r2SCAN run on TaW7 in Im-3m finished: absorption cross section per unit volume of a small sphere in water from 400 to 700 nm = 11 μm²/μm³, absorption cross section per unit volume of a small sphere in water from 700 to 1350 nm = 4.6 μm²/μm³